Simulation summary

[r²SCAN] O-substituted AlSb (F-43m, 3.12% O occupancy on the Sb site, 5.4×10²⁰ cm⁻³), periodic array of neutral dopants, at the undoped r2SCAN+rVV10 lattice, a competing form, site symmetry -43m (remark: not checked against measurements): excess energy over the preferred structure with the dopant on a site of 3m symmetry = 0.65 eV, mean radius R1 of the first coordination shell of O = 2.129 Å, O off-centering distance = 0.00 Å
[PBEsol (partly with r2SCAN force constants) + T-matrix and Boltzmann transport] cassiterite (SnO2), Co_Sn, neutral, 1 unpaired electron, 1e20 defects/cm³, averaged over directions (remark: the same calculation in r2SCAN missed its lab check; leaves out scattering by the defect's spin or reorientation; sensitive to a small gap between the defect's levels): lattice thermal conductivity at 300 K with defect scattering from the mass difference only = 35.2 W/(m·K), phonon thermal conductivity at 300 K with defect-induced force-constant changes but no mass difference = 32.8 W/(m·K)
[HSE] wurtzite GaN in P6_3mc, (F_N–F_N) defect complex, charge +1, spin 1/2, about C1 symmetry, nucleus: N with 4 Ga at 1.94 to 1.95 Å, 1.95 Å from the atom with the most spin (remark: this charge is never the stable one; the sign means little, as η is near 1): ¹⁴N quadrupole coupling constant e²qQ/h = 0.23 MHz, η_EFG = 0.90
[binary-encounter-Bethe (BEB) theory on G0W0 levels//ωB97X-D3(BJ)] gaseous TaCl5, name: tantalum pentachloride (remark: not checked against measurements): Maxwellian-averaged ionization rate coefficient at an electron temperature of 2 eV = 3.4e-16 m³/s, Maxwellian-averaged ionization rate coefficient at an electron temperature of 3 eV = 3.5e-15 m³/s, Maxwellian-averaged ionization rate coefficient at an electron temperature of 5 eV = 2.6e-14 m³/s, Maxwellian-averaged ionization rate coefficient at an electron temperature of 10 eV = 1.5e-13 m³/s
[r²SCAN] amorphous In-Ga oxide (In:Ga = 2:1), O atom (bonded to 4 In; to 3 In without the defect; 2.40 Å from the defect) at interstitial H (charge -1; as H on metal; nearest metals In at 1.8 Å, In at 2.0 Å, In at 2.1 Å, Ga at 3.2 Å and In at 3.5 Å) (remark: not checked against measurements; a learned potential made the glass; usually not the lowest form at this charge; without the cell's charged background, about 0.2 eV higher per unit of positive charge; with the core hole its sign may differ): initial-state contribution to the O 1s binding energy shift from the average over O atoms in the defect-free film = 0.20 eV, initial-state oxygen 1s core-electron binding energy minus that of the same atom without the defect = 0.28 eV
[rev-vdW-DF2//r2SCAN+rVV10] W(110) with 3.5 Br per nm² on its terrace, etch step *WBr4 + *Br → WBr5(g) (the W is an adatom, and takes Br from the terrace), 1.13 nm² cell (remark: not checked against measurements; a higher saddle may lie on the way; other bonds change too; the open-shell product is less sure; the saddle may be that of another motion): effective activation energy Ea,eff (largest uphill climb from any state to a later one, desorption included) = 6.74 eV
[r2SCAN+rVV10//rev-vdW-DF2] elementary step RuH2(PF3)4* → RuH2(PF3)3* + PF3* on Ru(0001) at an O precoverage of 7.5 nm⁻², 1.59 nm² cell (remark: the same calculation in rev-vdW-DF2 missed its lab check on clean surfaces' barriers; an adsorbed state may be short-lived; it may split as it lands; an earlier saddle may be higher; further bonds break past the saddle): Ea from the adsorbed reactant = 0.26 eV
[RPBE//rev-vdW-DF2] SiHCl2 adsorbed on Si-terminated CoSi2(111) precovered with 5.4 Co per nm², 1.12 nm² cell (remark: the same calculation in rev-vdW-DF2 missed its lab check on clean surfaces): formation energy E_f with respect to gaseous HCl, SiH4 and H2 = -2.73 eV, adsorption energy difference from the bare surface (positive if weaker) = -1.00 eV
[DD-PBE0] single hydrogen atom at an oxygen vacancy site in amorphous In-Al-Zn oxide, cation ratio In:Al:Zn = 3:1:2, Fermi level at the conduction band minimum, against ½O2 and ½H2 (remark: a learned potential made the glass; not checked against measurements; some of its traps are shallow in r2SCAN, and may ionise in a larger cell; at some sites another trap is over 1 eV lower): site-to-site variation (standard deviation) of ΔHf for the defect with charge -1 = 0.68 eV
[HSE] Si2N2O in Cmc2_1, Cr_Si, charge 0, spin 1, about C1 symmetry, nucleus: Si with 1 O at 1.62 Å and 3 N at 1.71 to 1.73 Å, 3.14 Å from the atom with the most spin (remark: the isotropic part lacks core polarization): isotropic HFCC of ²⁹Si = -8.51 MHz, axial spin-dipolar term b of the ²⁹Si A-tensor (A∥ = a_iso + 2b) = -0.92 MHz
[rev-vdW-DF2] reaction Si2H6* → 2 SiH3* on Ni-terminated δ-Ni2Si(100) (axes b < a < c) precovered with 2.9 PF3 per nm², 1.05 nm² cell (remark: the barrier may be too high, as the path starts above the reactants' lowest state; the saddle has no imaginary mode on a rigid slab; the layer rearranges into a higher form than its reference, and a lower one may exist; the barrier may be too low, as DFT didn't follow the whole path; an earlier saddle may be higher): breaking Si–Si bond length in the transition state = 3.28 Å, q_ads(TS), net Bader charge = 0.25 e, change in forward activation energy on including zero-point energy = 0.02 eV
[r²SCAN] Ga2O3 in the amorphous phase, defect-free (remark: such values missed their lab check; a learned potential made the glass): average magnitude of the ⁷¹Ga quadrupole coupling constant C_Q, maximum of 8 quenched samples = 17.3 MHz, 1σ quench-to-quench scatter of the mean absolute C_Q of ⁷¹Ga (8 quenched samples) = 0.5 MHz
[r2SCAN+rVV10] hydroxylated (0001) surface of α-Al2O3 with OH coverages of 5.1 nm⁻² (terminal) and 5.1 nm⁻² (bridging), C atom (in C9H24HfN3; bonded to 2 H, N and C; one of 3 alike) of the adsorbed product of the step O-H* + Hf(NEtMe)4 → O-Hf(NEtMe)3* + HNEtMe, coverage 0.73 per nm² (remark: the product may have lower forms): interatomic distance between bonded C and H atoms = 1.10 Å, interatomic distance between bonded C and N atoms = 1.45 Å, length of the C–C bond = 1.52 Å, Δz above the uppermost heavy atom of the adsorbate-free surface = 3.3 Å
[RPBE on r2SCAN+rVV10 geometries] single In atom on suspended 1H-MoS2 monolayer with a nearest opposite-face pair of S vacancies at 6% biaxial tension (remark: the same calculation in r2SCAN+rVV10 missed its lab check): E_sheet + E_free atom − E_sheet+atom at the most stable site = 1.69 eV, most favorable site energy, adatom on the perfect sheet as reference = -0.18 eV
[HSE06 on r2SCAN geometries] Ga atom dissolved interstitially in amorphous Ga2O3, charge +3, mean over cells (remark: not checked against measurements; a learned potential made the glass; a lower path may be missing): diffusion barrier for 10 Å of travel starting at the global-minimum site = 3.23 eV
[PW6B95-D3(BJ)//ωB97X-D3(BJ)] the gas-phase insertion WO2Cl2 + SiHCl → WO2(SiHCl2)Cl (remark: the same calculation in ωB97M-V missed its lab check on transition metals' reaction enthalpies): ΔrH(298 K) = -162.2 kJ/mol
[HISS] SiO2 on (001) silicon, Si dangling bond (backed by three Si, a centre of the Pb family) near the interface, 0.9 Å into the Si from interface 1, total charge 0, reaction: Si-H + H′2 → Si-H′ + HH′ (remark: one path at one site in one model; the same calculation in HSE06 missed its lab check): forward activation energy = 2.85 eV, reverse reaction barrier = 2.73 eV, EFS − EIS = 0.12 eV
[TASK on r2SCAN geometries] crystalline Si3Ge (P-4m2) with 1.9×10²⁰ cm⁻³ of N impurities at 1.56% Ge-site occupancy, ordered alloy, periodic array of neutral dopants, at the undoped r2SCAN lattice, site symmetry m, no spin-orbit coupling (remark: not checked against measurements; another form is close in energy, and other methods may prefer it): N character at the bottom of the conduction band = 1.5 %, Ec(minority spin) − Ec(majority spin) = -0.076 eV
[HSE] wurtzite AlN in P63mc, S on N's site next to Zn on Al's site, charge +1, spin 1/2, about Cs symmetry, nucleus: N with 4 Al at 1.89 to 1.90 Å, 2.91 Å from the atom with the most spin, mean of 2 alike: ¹⁴N isotropic hyperfine coupling constant = 2.74 MHz, nitrogen-14 anisotropic hyperfine parameter (A∥ − a)/2 = 2.98 MHz, ¹⁴N quadrupole coupling constant e²qQ/h = 0.34 MHz, η_EFG = 0.17, ∫(ρ↑ − ρ↓) dV over the atom's Voronoi cell = 0.053 electrons, s contribution to the site's PAW-sphere spin magnetisation = 0.002 electrons
[r2SCAN ΔSCF on r2SCAN+rVV10 geometries] bare Ta(110), O atom (bonded to 3 Ta of the surface) of reacted CO2 (split into CO (on Ta) and O (on Ta)), coverage 0.81 per nm² (remark: other products may be lower): binding energy of the O 1s photoemission line (zero at the Fermi level, calibrated using one measured line) = 530.40 eV
[HSE] rhombohedral perovskite LaAlO3, N_O, net spin 0 μB at charge +3 and 1 μB at charge +2, in a metastable form at charge +3 (remark: a lower electronic state was found; one charge is never the lowest (negative U); the carrier changes its orbital on the way; one vibration describes it poorly; from an extrapolated curve; such barriers missed their lab check, and real ones can be far lower): classical barrier to electron trapping by the defect in charge state +3, from configuration-coordinate curves = 0.03 eV
[r²SCAN] amorphous In-Zn oxide (In:Zn = 2:1), O atom (bonded to 4 In; 3.84 Å from the defect) at interstitial H (charge -1; as a hydroxyl; nearest metals In at 2.4 Å, In at 2.7 Å, In at 2.7 Å, In at 3.3 Å and In at 3.4 Å) (remark: such values missed their lab check; a learned potential made the glass; it may ionize in a larger cell; metals trap two of the electrons, and in HSE06 such forms are almost never as stable as charge +1): C_Q (e²qQ/h) of ¹⁷O = -0.57 MHz, quadrupolar asymmetry = 0.60
[r2SCAN+rVV10] ZnSnO3 glass, reaction Sn-O + H2O → Sn-OH + H-O of one molecule with one Sn-O bond, at one 2.03 Å bond picked as typical, with the attacked Sn bonded to 6 O, and the leaving O to 1 Zn and 2 Sn at angles of 106° and 128° to the bond (remark: this method missed its lab check on reaction energies; a learned potential made the glass; other bonds change too; the search is unsure in glasses with a metal; the molecule falls apart with no barrier; the attacked bond doesn't fully break): reaction energy ΔE referenced to the isolated molecule and the bare glass, negative if favorable = 0.57 eV
[r2SCAN+rVV10] (0001)-oriented β-Si3N4 capped with Cl and NH at respective areal densities of 6.0 and 6.0 per nm², etch step (*N)2(*NH)SiCl + HF(g) + HF(g) → (*N)(*NH)SiClF + *NH + HF(g) (HF breaking the Si-N back bond (to *N), with a second HF as the proton's relay), 1.50 nm² cell (remark: the saddle covers only a later part of the step): Si-F distance at the transition state (a bond that the reaction forms) = 1.93 Å, F-H distance at the transition state (a bond that the reaction forms) = 1.18 Å, N-H distance at the transition state (a bond that the reaction forms) = 1.03 Å, F-H bond length at the saddle point, shorter of two broken bonds = 1.14 Å, F···H distance in the TS, longer of the two bonds that break = 2.41 Å, silicon–nitrogen separation in the transition state for the bond that breaks = 2.03 Å